At the r²SCAN+U level, RbBiF4 [R-3m] shows a volume of 18.3 Å³/atom.
According to r²SCANh, Pb8Ti15MoO40 [Pm] has a volume of 13.1 Å³/atom.